Calculated properties

(110) stannite-type CuZn<sub>2</sub>InS<sub>4</sub> surface
functional: r2SCAN+rVV10
semilocal electron affinity χ = E<sub>vac</sub> − E<sub>C</sub>: 4.30 eV
ionization potential (semilocal DFT): 5.51 eV

(100) orthorhombic Nd<sub>2</sub>S<sub>3</sub> surface
functional: r2SCAN+rVV10
remark: 4f levels left out
semilocal electron affinity χ = E<sub>vac</sub> − E<sub>C</sub>: 5.29 eV
ionization potential (semilocal DFT): 6.21 eV